Calculated properties

body-centered cubic magnesium was studied in r²SCAN, where its logarithmic average phonon frequency ω_log equals 5.8 meV, its ħω̄_2 equals 17 meV, its λ⟨(ħω)²⟩ equals 130 meV², its phonon energy at which the cumulative electron-phonon coupling λ(ω) reaches half its total equals 9.8 meV and its maximum phonon energy equals 33 meV.